DFT results

bare Mo(110), reaction [C6H5N]H* + MoO2Cl2 → [C6H5N]MoO2Cl* + HCl at a full inhibitor layer of aniline (bound by aniline → C6H6N* + ½ H2; 2.6 per nm²), 1.54 nm² cell, gas at 10 Pa | transition-state theory on r²SCAN+rVV10 (remark: not checked against measurements; with estimated vibrations) | log10 of the reverse rate constant in s⁻¹ (400 °C) 5.6 | Arrhenius activation energy of desorption of the gaseous product (400 °C) 0.48 eV | log10 of the prefactor of desorption of the gaseous product in s⁻¹ (400 °C) 15.9 | log10 of the rate constant of desorption of the gaseous product in s⁻¹ (400 °C) 12.4 | log10 of the reaction probability per collision (400 °C) -9.2
fully H-covered 4H-SiC(0001) with one adatom on each top Si site, reaction Si-H* + HfCl4 → Si-Cl* + HfHCl3, surface cell area 0.98 nm², p = 10 Pa | transition-state theory on optB88-vdW//r²SCAN+rVV10 (remark: r2SCAN+rVV10 missed its lab check on sticking probabilities; on the hexagonally stacked one of this polytype's two terraces; other bonds change too) | log10 of the reverse rate constant in s⁻¹ (250 °C) 9.1
disordered RuO2 layer on Ru(0001), with 3.8 OH per nm² (a model of ruthenium's native oxide), reaction O-H* + Ru(tmm)(CO)3 → O-Ru(CO)3(tmm·H)* (Ru(tmm)(CO)3 = tricarbonyl(trimethylenemethane)ruthenium), 1.57 nm² cell, gas at 10 Pa | transition-state theory on optB88-vdW//r²SCAN+rVV10 (remark: r2SCAN+rVV10 missed its lab check on sticking probabilities; a lower path may exist; its electronic state is in doubt; one patch of a glass that a learned potential made) | log10 of the reverse rate constant in s⁻¹ (250 °C) 1.7
clean tungsten (110) surface, reaction SiH3(NiPr2) → SiH2(NiPr2)* + H* (SiH3(NiPr2) = (diisopropylamino)silane) at a full inhibitor layer of (dimethylamino)trimethylsilane (bound by SiMe3(NMe2) → SiC5H14N* + ½ H2; 2.0 per nm²), surface cell area 1.48 nm², p = 10 Pa | transition-state theory on rev-vdW-DF2//r²SCAN+rVV10 (remark: not checked against measurements; an unconfirmed saddle; other bonds change too; the inhibitors move aside, over an unknown barrier; with estimated vibrations) | log10 of the reverse rate constant in s⁻¹ (250 °C) 4.4
amorphous HfO2 with 6.7 OH per nm², reaction O-H* + Hf(OtBu)4 → O-Hf(OtBu)3* + tBuOH (Hf(OtBu)4 = tetrakis(tert-butoxo)hafnium) at a full inhibitor layer of bis(dimethylamino)dimethylsilane (bound by SiMe2(NMe2)2 + H* → SiC4H12N* + C2H7N; 1.7 per nm²), 1.19 nm² cell, gas at 10 Pa | transition-state theory on r²SCAN+rVV10 (remark: not checked against measurements; a higher saddle may lie on the way; a surface atom is drawn up, over an unknown barrier; an unconfirmed saddle; one patch of a glass that a learned potential made; with estimated vibrations) | log10 of the reverse rate constant in s⁻¹ (250 °C) 12.0 | log10 of the reaction probability per collision (250 °C) -14.8
clean TiN(100) surface, reaction MoF6 → MoF5* + F* at a full inhibitor layer of acetylacetone (enol) (bound by Hacac → C5H7O2* + ½ H2; 3.4 per nm²), surface cell area 1.78 nm², p = 10 Pa | transition-state theory on r²SCAN+rVV10 (remark: not checked against measurements; a product has no bond to the surface, and might desorb; each molecule is taken to wait as the bound ion; from a constrained structure, not a true saddle; its electronic state is in doubt; the top may be a constrained point on the way into the layer; with estimated vibrations) | log10 of the reverse rate constant in s⁻¹ (400 °C) -1.1
a-Al2O3 with a surface OH coverage of 7.2 per nm², reaction MoF6 → MoF5* + F* at a full inhibitor layer of bis(dimethylamino)dimethylsilane (bound by SiMe2(NMe2)2 + H* → SiC4H12N* + C2H7N; 1.8 per nm²), surface cell area 1.11 nm², p = 10 Pa | transition-state theory on rev-vdW-DF2//r²SCAN+rVV10 (remark: not checked against measurements; from a constrained structure, not a true saddle; in the adsorbed product the ligand only bridges to the surface; one patch of a glass that a learned potential made; other bonds change too; the slab has a lower form; the top may be a constrained point on the way into the layer; with estimated vibrations) | log10 of the reverse rate constant in s⁻¹ (400 °C) 0.3
amorphous Si3N4 with 4.3 NH2 and 4.3 NH per nm², reaction N-H* + AlCl3 → N-AlCl2* + HCl, 1.16 nm² cell, gas at 10 Pa | transition-state theory on ωB97M-V//r²SCAN+rVV10 (remark: r2SCAN+rVV10 missed its lab check on sticking probabilities; its edge-sharing tetrahedra may be unusually reactive; one patch of a glass that a learned potential made; the adsorbed by-product has given its proton to another atom; the slab has a lower form) | log10 of the reverse rate constant in s⁻¹ (250 °C) 9.6